Calculated properties

When an O atom (in a molecule with no bond to the surface; bonded to C) of intact adsorbed benzaldehyde on amorphous SiO2 with 4.1 Si-CH3 per nm² (coverage 0.69 per nm²) is calculated with PBEsol ΔSCF on r²SCAN+rVV10 geometries (remark: not checked against measurements; one small patch, and a learned potential made the glass; at best metastable, as a reacted form is lower), the core-level O 1s binding-energy shift (relative to O bonded to C in gaseous benzaldehyde) is -1.16 eV.
We ran LAK ΔSCF on r²SCAN geometries on an O atom (neighbours Zn at 1.95 Å (which has 3 O), Zn at 1.95 Å (4 O), Zn at 2.09 Å (5 O), In at 2.10 Å (5 O); 2.7 Å from the defect) at an O vacancy holding two H (charge 0; as two H on metals; the missing O was bonded to 1 In, 1 Ga and 1 Zn; nearest metals Zn at 2.1 Å, In at 2.1 Å, Zn at 2.7 Å, Ga at 3.0 Å and Ga at 3.1 Å) in amorphous InGaZnO4 (cooled at 3 K/ps) (remark: not checked against measurements; a learned potential made the glass) and found that its oxygen 1s core-level binding energy minus its mean value in the film without defects is -0.62 eV.
We ran r²SCAN ΔSCF on r²SCAN+rVV10 geometries on an O atom (bonded to H and O, and to Ti of the surface) of intact adsorbed H2O2 on bare TiN(100) (coverage 0.86 per nm²) (remark: not checked against measurements; at best metastable, as a reacted form is lower) and found that its O 1s BE shift from O bonded to H and O in H2O2 vapor, with the adsorbate-free surface's WF added is -4.60 eV, its initial-state part of the O 1s shift (relative to O bonded to H and O in gaseous H2O2, after adding the adsorbate-free surface's work function) is 0.54 eV and its final-state (screening) part of the O 1s shift (relative to O bonded to H and O in gaseous H2O2, after adding the adsorbate-free surface's work function) is -5.14 eV.
When a pair made of F at the O position and Ga at the Sn position in rutile tin dioxide (charge 0, atom: O with 1 Ga at 2.00 Å and 2 Sn at 2.05 to 2.06 Å, 2.0 Å from the defect) is calculated with HSE06 ΔSCF on r²SCAN geometries (remark: such values missed their lab check), the O 1s BE shift vs. pristine crystal is -0.41 eV.